First-principles data

SCAN predicts that H2Mg2SiO5 (#44) ((001)-plane biaxial strain: +1%) has a conduction-band effective mass of 0.47 m0.

PBE predicts that GeF2 (P212121) (+3% uniaxial strain along [001]) has a conduction-band effective mass of 1.15 m0.